First-principles data

[DFT (r2SCAN)] η-Hf3N2 (R-3m): twice the first moment of the Eliashberg function α²F(ω) in r2SCAN = 425 meV², r2SCAN logarithmically averaged phonon energy ħω_log = 24.4 meV
[DFT (r2SCAN)] orthorhombic Ti4BN2 (Cmcm): twice the first moment of the Eliashberg function α²F(ω) in r2SCAN = 605 meV², r2SCAN logarithmically averaged phonon energy ħω_log = 35.3 meV, depairing current density Jd of the defect-free crystal = 0.00 MA/cm²
[DFT (r2SCAN)] hexagonal LuZnSn (P6_3/mmc): twice the first moment of the Eliashberg function α²F(ω) in r2SCAN = 28 meV², ω_log = 12.1 meV
[DFT (r2SCAN)] orthorhombic ZrAs2 (Pnma): twice the first moment of the Eliashberg function α²F(ω) in r2SCAN = 66 meV², ω_log = 18.8 meV
[DFT (r2SCAN)] Ag3Ga (P-6m2): twice the first moment of the Eliashberg function α²F(ω) in r2SCAN = 54 meV², r2SCAN logarithmically averaged phonon energy ħω_log = 10.5 meV
[DFT (r2SCAN)] D03 Cu3Al: twice the first moment of the Eliashberg function α²F(ω) in r2SCAN = 111 meV², r2SCAN logarithmically averaged phonon energy ħω_log = 12.1 meV
[DFT (r2SCAN)] cubic PtAg3 (Pm-3m): twice the first moment of the Eliashberg function α²F(ω) in r2SCAN = 25 meV², r2SCAN logarithmically averaged phonon energy ħω_log = 11.8 meV
[DFT (r2SCAN)] monoclinic Sc4Ni2InSi4 (C2/m): twice the first moment of the Eliashberg function α²F(ω) in r2SCAN = 164 meV², r2SCAN logarithmically averaged phonon energy ħω_log = 21.9 meV, thermodynamic critical field Hc at 0 K = 0 mT